Calculated properties

cubic gold (Au) in Fm$\bar{3}$m, No. 225, (1 1 0)-oriented surface, 16.0 Å thick slab, stepped cut, 2.92 × 8.25 Å surface cell, topmost Au atom
functional: r2SCAN
net Bader charge: -0.05 e
minimum Au-Au distance: 2.793 angstrom